HgMgTe2 [R3m], neutral Hg-on-Te antisite (next to 1 Hg and 3 Mg), 28-atom cell, from the pure elements
functional: r2SCAN meta-GGA
defect formation energy: 2.3 eV

SrPtNiGa2 [P4/nmm], neutral Sr interstitial, 30-atom cell, from the pure elements
functional: DFT (PBEsol)
defect formation energy: 3.1 eV

TiTaSi [P31m], neutral titanium antisite on the tantalum site (TiTa), 27-atom cell, chemical potentials of the pure elements
functional: DFT-LDA
remark: doubtful: it includes the strain energy of another functional's geometry
defect formation energy: -0.4 eV

HfTiGe2O8 [Imm2], neutral H interstitial, 24-atom cell
functional: DFT-LDA
remark: doubtful
net spin moment of the cell: 0.017 μB
largest spin moment on one atom: 0.014 μB

delta-Cr, substitutional lutetium atom (LuCr) (14-fold site), 3.12% Lu-doped
functional: DFT (PBEsol)
density of states within about 0.4 eV of the Fermi level: 0.860 states/eV per atom

CuGa3As2Te2 [P-4m2], arsenic-site sulfur (SAs), 1 in every 8 substituted
functional: r2SCAN meta-GGA
lattice constant a: 4.141 Å
lattice constant c: 11.71 Å
mean distance from the doped site to its 4 nearest neighbours: 2.496 Å
change in volume per atom: 0.478 %

Zn4CuNiSe8 [F-43m]
functional: r2SCAN meta-GGA
density of states within about 0.4 eV of the Fermi level: 0.754 states/eV per atom

MgYAl [P63/mmc], (10-10) surface, 8.7 Å film
functional: r2SCAN meta-GGA
density of states within about 0.2 eV of the Fermi level: 0.966 states/eV per atom

Cd3HgZn3S7 [R3m], neutral F interstitial, 42-atom cell
functional: r²SCAN+D3(BJ)-ATM
computed widest gap near the Fermi level: 1.315 eV
computed gap between filled and empty levels: 0.000 eV

MoFePtNi, (100) surface slab, roughly 7 Å in thickness, outermost Fe sites occupied by Cr
functional: DFT (PBEsol)
net moment: 0.5 μB/atom

CaAu4Cd2 [I4/mmm]
functional: DFT (PBEsol)
density of states within about 0.4 eV of the Fermi level: 0.312 states/eV per atom

AlAs, neutral arsenic vacancy (VAs), periodic cell with 54 atoms
functional: r2SCAN meta-GGA
remark: doubtful: the moment doesn't fit the electron count, so bands are partly filled on this k-mesh
net spin moment of the cell: 0.747 μB
largest spin moment on one atom: 0.040 μB

Ti2SiO6 [Cc]
functional: DFT (PBEsol)
energy of mixing from SiO2 and TiO2 in the C2/c structure: 6.246 meV/atom

Ta5VCN5 [P3m1]
functional: r²SCAN+rVV10
density of states within about 0.4 eV of the Fermi level: 0.281 states/eV per atom

SrGaP [Pnma], phosphorus-site chlorine (ClP), 1 in every 8 substituted
functional: r2SCAN meta-GGA
substitution energy: -0.6 eV

WCrB(100) slab [Immm], 9.1 Å thick
functional: r2SCAN meta-GGA
mean distance to the nearest neighbour: 2.082 Å
distance between the film's outermost nuclei: 7.621 Å
shortest distance between two atoms: 1.746 Å